Simulation summary

At the r²SCAN+rVV10 level, the (11-24) facet of Ba3SbBO3 in P6_3/mmc shows a surface energy of 0.8 J/m^2.